Calculated properties

With HSE06@PBE, we obtain for Mo$_{4}$Se$_{5}$S$_{3}$ [Cm] (+1% uniaxial strain along [010], other dimensions held) a computed band-gap energy of 1.3 eV. Calculations on TaSnSe$_{4}$ [P-3m1] with GGA-PBE yield a density of states N(E) averaged over approximately E$_{F}$ ± 0.2 eV of 0.340 states/eV per atom. With GGA-PBEsol, we obtain for Ag$_{3}$NbSe$_{4}$ [Ima2] a crystallographic density D$_{x}$ of 6.009 g/cm3, a mean nearest-neighbour distance of 2.486 Å, a cell parameter a of 8.161 Å, a b-axis length of 8.067 Å and a lattice constant c of 12.30 Å. Calculations on Ti$_{2}$IrPdSi$_{4}$ [Pm] with MACE-MPA-0 (machine-learned potential) yield an atomic volume of 14 Å³/atom.